Calculated properties

According to r²SCAN, a neutral helium interstitial (He_i) in Ti3NbPt12 [P4/mmm, no. 123] (32-atom host supercell, chemical potentials taken from the elemental phases) has a defect formation energy of 4.13 eV.

At the PBEsol level, a neutral O interstitial in MgCdSSe [Cm] (36-atom cell, from the pure elements) shows a defect formation energy of -0.86 eV.

At the HSE06 level, a neutral Al-on-As antisite (site 7 of 7) in In4GaAl2As7 [P1] (28-atom cell, from the pure elements) (remark: doubtful: it includes the strain energy of another functional's geometry) shows a defect formation energy of 3.52 eV.

At the MS0 level, a neutral vacancy on the germanium sublattice (V_Ge) (site 1 of 2) in Si4CGe3 [Pmm2, no. 25] (32-atom host supercell, chemical potentials taken from the elemental phases) (remark: doubtful: it includes the strain energy of another functional's geometry) shows a defect formation energy of 2.58 eV.

According to mBEEF, a neutral tellurium-on-antimony antisite (Te_Sb) (site 2 of 5) in ScSb5Se3Te6 [P1, no. 1] (30-atom host supercell, chemical potentials taken from the elemental phases) (remark: doubtful: it includes the strain energy of another functional's geometry) has a defect formation energy of 1.05 eV.

According to r²SCAN, a neutral antimony-on-gallium antisite (Sb_Ga) (site 2 of 3) in In2Ga3AsSb4 [Cm, no. 8] (30-atom host supercell, chemical potentials taken from the elemental phases) has a defect formation energy of 1.89 eV.

According to MS1, a neutral vacancy on the antimony sublattice (V_Sb) (site 2 of 5) in Sb10Se3 [R-3m, no. 166] (52-site supercell, μ_Sb at the Sb-rich limit) (remark: doubtful: it includes the strain energy of another functional's geometry) has a defect formation energy of 1.46 eV.

According to r²SCAN, a neutral scandium-on-yttrium antisite (Sc_Y) (site 3 of 4) in Y4ScSe7 [Cm, no. 8] (36-atom host supercell, chemical potentials taken from the elemental phases) has a defect formation energy of 0.99 eV.

According to LDA, a neutral tellurium-on-indium antisite (Te_In) (site 2 of 7) in In7GaTe3Se5 [P3m1, no. 156] (48-atom host supercell, chemical potentials taken from the elemental phases) (remark: doubtful: it includes the strain energy of another functional's geometry) has a defect formation energy of 2.00 eV.

According to HSE06, a neutral vacancy on the tellurium sublattice (V_Te) (site 2 of 2) in Sc6Si2Te3Se [P-1, no. 2] (36-atom host supercell, chemical potentials taken from the elemental phases) (remark: doubtful: it includes the strain energy of another functional's geometry) has a defect formation energy of 3.79 eV.

At the r²SCAN+D3(BJ) level, a neutral native oxygen interstitial (O_i) in zinc(II) oxide [P3m1, no. 156] (30-site supercell, μ_O at the O-rich limit) shows a defect formation energy of 1.89 eV.

According to TM, a neutral vacancy on the fluorine sublattice (V_F) (6-fold site) in Rb2PdF5 [P4/mmm, no. 123] (32-atom host supercell, chemical potentials taken from the elemental phases) (remark: doubtful: it includes the strain energy of another functional's geometry) has a defect formation energy of 2.69 eV.